Calculated properties

Cs2TeAt6 (space group I4/mmm, tetragonal) by r²SCAN => volume per atom 49.9 Å³ per atom
K2SnSeTe (space group P21/m, monoclinic) by PBEsol => optical constant n at 589 nm 2.700, absorption index k at 589 nm 0.605, optical constant n at 193 nm 1.258, absorption index k at 193 nm 1.446